DFT results

r²SCAN predicts that Sc2SnS4 in Pnma, No. 62 has a calculated band gap of 1.2 eV.